First-principles data

formula, space group, system, method, remark, result
OH-terminated amorphous HfO2 (6.7 OH nm⁻²), -, "N atom (bonded to 2 C and Zr; one of 2 alike) of intact adsorbed ZrCp(NMe2)3, adsorption density 0.84 nm⁻²", PBEsol ΔSCF on r2SCAN+rVV10 geometries, "not checked against measurements; one small patch, and a learned potential made the glass; a bond of the surface opens", "N 1s chemical shift relative to N bonded to 2 C and Zr in gaseous cyclopentadienyltris(dimethylamido)zirconium, averaged over 3 such atoms -0.84 eV"
β-Si3N4 (10-10) surface without adsorbates, -, "N atom (bonded to H and 2 C, and to Si of the surface) of intact adsorbed HNMe2, adsorption density 0.76 nm⁻²", HSE06 ΔSCF on r2SCAN+rVV10 geometries, not checked against measurements; a bond of the surface opens, N 1s BE shift relative to N bonded to H and 2 C in gaseous HNMe2 3.21 eV
clean m-ZrO2(-111), -, "N atom (bonded to 2 C and Ta, and to Zr of the surface; one of 2 alike) of intact adsorbed Ta(NMe2)5, adsorption density 0.75 nm⁻²", PBEsol ΔSCF on r2SCAN+rVV10 geometries, "not checked against measurements; partly dissociated, with a bond stretched by over 18%", "N 1s core-level shift vs. N bonded to 2 C and Ta in gas-phase Ta(NMe2)5, averaged over 5 such atoms -0.25 eV"
"dried amorphous SiO2, with strained, exposed Si and 1.4 free OH per nm²", -, "N atom (bonded to 2 H and C, and to Si of the surface; donating an H bond to O) of intact adsorbed (3-aminopropyl)triethoxysilane, coverage 0.69 per nm²", PBEsol ΔSCF on r2SCAN+rVV10 geometries, "not checked against measurements; one small patch, and a learned potential made the glass; the surface is metastable, as it has a lower form", core-level N 1s binding-energy shift (relative to N bonded to 2 H and C in gaseous APTES) 2.30 eV
wurtzite AlN, P63mc, "B on Al's site next to Mg on Al's site, charge -1, atom: N with 1 B at 1.59 Å, 2 Al at 1.89 to 1.90 Å and 1 Mg at 2.07 Å, 1.6 Å from the defect", PBEsol ΔSCF on r2SCAN geometries, such values missed their lab check, N 1s binding energy shift with respect to the pristine bulk -0.74 eV
wurtzite GaN, P63mc, "Pb on Ga's site, charge -1, atom: N with 3 Ga at 1.89 Å and 1 Pb at 2.41 Å, 2.4 Å from the defect", HSE06 ΔSCF on r2SCAN geometries, such values missed their lab check, N 1s binding energy shift with respect to the pristine bulk -1.63 eV
Si3N4/GaN (polar faces), -, N atom (bonded to 3 Ga at 1.84 to 1.86 Å; 0.0 Å from the defect's centre; 0.8 Å into the GaN from the interface at the N face (000-1) of GaN) at an N dangling bond (backed by three Ga) (charge -1; 0.8 Å into the GaN from the interface at the N face (000-1) of GaN) in a stack, HSE06 ΔSCF, atoms' shifts narrowly missed their lab check; one small model of the interface, N 1s CLS vs. the mean BE in the defect-free GaN interior -1.69 eV
"chlorinated α-Al2O3(0001), with 5.1 terminal Cl and 5.1 bridging OH per nm²", -, "N atom (in C6H18N3Zr; bonded to 2 C and Zr, and to Al of the surface) of the adsorbed product of the step O-H* + Zr(NMe2)4 → O-Zr(NMe2)3* + HNMe2, coverage 0.73 per nm²", PBEsol ΔSCF on r2SCAN+rVV10 geometries, not checked against measurements; the product may have lower forms, binding-energy shift of the N 1s photoelectron peak relative to the N site bonded to 2 C and Zr in the gas-phase TDMAZ precursor 2.81 eV
CH3–Si(111) with 100% coverage of the atop sites, -, "N atom (in N2O; bonded to N, and to C of the surface) of reacted N2O (turned into CH3N2O (with CH3 from the slab, on Si)), adsorption density 0.87 nm⁻²", r2SCAN ΔSCF on r2SCAN+rVV10 geometries, "not checked against measurements; other products may be lower; less sure, as electrons probably drifted into a level that the hole pulls down", ΔBE(N 1s) vs. N bonded to N in N2O(g) -5.13 eV; final-state contribution to the N 1s core-level shift relative to N bonded to N in gas-phase N2O -4.06 eV